Simulation summary

Crystal	Symmetry	Case	Theory	Remark	First plasmon energy E<sub>p</sub> (best-conducting or mean polarisation) [eV]
Sr2Nd4Y2Bi4O6Te	I4/mmm	-	r2SCAN, for the best-conducting or the mean polarisation	-	2.08
MgPt2Al4	R-3m	wavelength: 800, thickness: 10	PBEsol, for the best-conducting or the mean polarisation	-	1.79
Sr<sub>3</sub>Ag<sub>8</sub>TiNb<sub>3</sub>O<sub>13</sub>	P4/n, tetragonal	-	r2SCAN+rVV10, for the best-conducting or the mean polarisation	-	2.14
1T-tantalum disulphide	-	-	r2SCAN, for the best-conducting or the mean polarisation	above a zero of ε1 at 2.75 eV that is too damped to count	21.97
RhTe<sub>2</sub> (rhodium ditelluride)	C2/m, monoclinic	-	r2SCAN, for the best-conducting or the mean polarisation	above a zero of ε1 at 0.69 eV that is too damped to count	18.82
YIrO5	C2/c	-	r2SCAN, for the best-conducting or the mean polarisation	above a zero of ε1 at 0.68 eV that is too damped to count	8.75
CoMn<sub>2</sub>N<sub>3</sub>	Imm2, orthorhombic	-	r2SCAN, for the best-conducting or the mean polarisation	above a zero of ε1 at 1.13 eV that is too damped to count	9.76
Ac2Te3S2	Cmcm	wavelength: 633, thickness: 10	r2SCAN, for the best-conducting or the mean polarisation	above a zero of ε1 at 2.92 eV that is too damped to count	12.10
Y<sub>2</sub>SeI<sub>2</sub>	P-3m1, trigonal	-	r2SCAN+rVV10, for the best-conducting or the mean polarisation	above a zero of ε1 at 0.23 eV that is too damped to count	15.76
Ca2YC6	C2/m	-	r2SCAN, for the best-conducting or the mean polarisation	-	2.12
ScAl<sub>20</sub>N<sub>19</sub>	P3m1, trigonal	-	r2SCAN, for the best-conducting or the mean polarisation	-	1.75
MgScS2	Fd-3m	-	r2SCAN, for the best-conducting or the mean polarisation	-	1.73
Pb<sub>2</sub>Bi<sub>7</sub>Se	R3m, rhombohedral	-	r2SCAN+rVV10, for the best-conducting or the mean polarisation	above a zero of ε1 at 0.23 eV that is too damped to count	13.82
Ag<sub>2</sub>Hg<sub>3</sub>Ge<sub>3</sub>S<sub>6</sub>	I-4m2, tetragonal	-	r2SCAN+rVV10, for the best-conducting or the mean polarisation	above a zero of ε1 at 2.09 eV that is too damped to count	15.37
SrY<sub>5</sub>P<sub>2</sub>S<sub>4</sub>	P-3m1, trigonal	-	r2SCAN, for the best-conducting or the mean polarisation	-	1.93
Sr<sub>4</sub>La<sub>5</sub>C<sub>18</sub>	C2/c, monoclinic	-	r2SCAN, for the best-conducting or the mean polarisation	-	2.10
La2Zn17	R-3m	-	r2SCAN, for the best-conducting or the mean polarisation	above a zero of ε1 at 1.20 eV that is too damped to count	12.39
BiSn<sub>3</sub>Te<sub>2</sub>	P-3m1, trigonal	-	r2SCAN+rVV10, for the best-conducting or the mean polarisation	above a zero of ε1 at 0.24 eV that is too damped to count	14.64
Cu8AlGe	P21	wavelength: 633, thickness: 10	r2SCAN, for the best-conducting or the mean polarisation	-	15.71
Zr<sub>4</sub>Mo	C2/m, monoclinic	-	r2SCAN, for the best-conducting or the mean polarisation	-	11.19
Zr<sub>3</sub>GeO	Cmcm, orthorhombic	-	r2SCAN, for the best-conducting or the mean polarisation	above a zero of ε1 at 1.79 eV that is too damped to count	17.28
ZrN (zirconium(III) nitride)	P6<sub>3</sub>/mmc, hexagonal	wavelength: 633, thickness: 10	PBEsol, for the best-conducting or the mean polarisation	above a zero of ε1 at 2.56 eV that is too damped to count	13.75
Lu<sub>3</sub>GeS<sub>2</sub>	Immm, orthorhombic	-	r2SCAN, for the best-conducting or the mean polarisation	above a zero of ε1 at 1.39 eV that is too damped to count	18.17
Pt<sub>5</sub>SiSb	P4/mmm, tetragonal	-	r2SCAN, for the best-conducting or the mean polarisation	above a zero of ε1 at 1.07 eV that is too damped to count	21.98
Ba<sub>2</sub>Pb<sub>5</sub>Te<sub>2</sub>	P4/nmm, tetragonal	-	r2SCAN, for the best-conducting or the mean polarisation	-	11.00
MgTi<sub>2</sub>Ta<sub>2</sub>N<sub>5</sub>	R-3m, rhombohedral	-	r2SCAN, for the best-conducting or the mean polarisation	above a zero of ε1 at 0.50 eV that is too damped to count	2.45
YMg<sub>3</sub>Hf<sub>12</sub>C<sub>4</sub>N<sub>12</sub>	R-3m, rhombohedral	-	r2SCAN, for the best-conducting or the mean polarisation	-	2.00
TiCd<sub>2</sub>Sb	P4/nmm, tetragonal	-	r2SCAN, for the best-conducting or the mean polarisation	above a zero of ε1 at 1.35 eV that is too damped to count	12.95
MgCu4P2	P42/mnm	wavelength: 633, thickness: 10	r2SCAN, for the best-conducting or the mean polarisation	above a zero of ε1 at 0.93 eV that is too damped to count	17.35
CaAg<sub>7</sub>Al<sub>5</sub>	Imm2, orthorhombic	-	r2SCAN, for the best-conducting or the mean polarisation	-	8.77
RaN<sub>4</sub>	Pnma, orthorhombic	-	r2SCAN, for the best-conducting or the mean polarisation	-	3.14
Li2Rh3Si5	Ibam	-	r2SCAN, for the best-conducting or the mean polarisation	above a zero of ε1 at 0.78 eV that is too damped to count	19.47